When ordered Ga₀.₈₇₅Al₀.₁₂₅P in F4̄3m (anion: P) is calculated with r2SCAN, the energy change on hydrolysis to give PH₃ is -1.93 eV per H₂O. When BaMn₂P₂ in I4/mmm (anion: P) is calculated with r2SCAN, the energy change on hydrolysis to give PH₃ is -0.42 eV per H₂O.